With r2SCAN, we obtain for SrY2O4 (Fd-3m) (at 300 K) a frequency at which the normalised accumulated lattice thermal conductivity reaches 50% of 58 cm^-1 and a frequency at which the normalised accumulated lattice thermal conductivity reaches 90% of 152 cm^-1.
With r2SCAN, we obtain for Cd<sub>2</sub>OTe (I-42d) (remark: may be too low, without LO-TO splitting) a highest lattice vibrational frequency of 424 cm^-1.